According to HISS, an ultrathin sheet of Mo5S6Se4 (Cm) (1 layer) has a calculated lowest direct band-gap energy E_dir of 2.069 eV.
According to HSE06 hybrid DFT, the (100) surface of MnFeSn4 (I422) (9.7 Å film) (remark: doubtful) has an electron work function of 4.27 eV.
At the HSE06 hybrid DFT level, Si incorporated on the P sublattice (Si(P)) in GaAlPAs (P3m1) (1 in 9) shows a calculated widest DOS gap near the Fermi level EF of 1.718 eV and a calculated HOMO-LUMO gap of 0.000 eV.
According to DFT (PBEsol), the (100) KLiZnO2 surface (C2/m) (9.3 Å film) has a calculated lowest direct band-gap energy E_dir of 1.713 eV.